DFT results

## monoclinic TaNb5S8 (space group Pm)
DFT-LDA results
remark: doubtful: it includes the strain energy of another functional's geometry
E_mix (ref. Nb3S4 and Ta3S4, both P63/m): -2.179 meV/atom